compound, system, functional, remark, harmonic frequency calculated in the 96-atom host supercell with one k-point [cm⁻¹]
zircon-type HfO4Si, "Si–B defect pair (Si_Hf–B_Si), charge -1, Cs symmetry, local vibrational mode: the 2nd highest of 3, mainly a stretch of O-B, in a phonon gap", HSE06 at r²SCAN's lattice, "its lab check passed, but had no case like this", 842